First-principles data

formula  functional  remark  result
SiHOH adsorbed on Mo(321)  rev-vdW-DF2  some starts fell apart, so it may be short-lived  shortest Si–Mo bond length between adsorbate and surface 2.55 Å; shortest H–Mo bond length between adsorbate and surface 1.83 Å; O-H bond length of the adsorbed species 0.97 Å; O-Si bond length of the adsorbed species 1.68 Å; Si-H bond length of the adsorbed species 1.73 Å
SiClF adsorbed on Si-terminated Mo5Si3(110)  rev-vdW-DF2  -  shortest Si–Mo bond length between adsorbate and surface 2.50 Å; F-Si bond length of the adsorbed species 1.62 Å; Si-Cl bond length of the adsorbed species 2.09 Å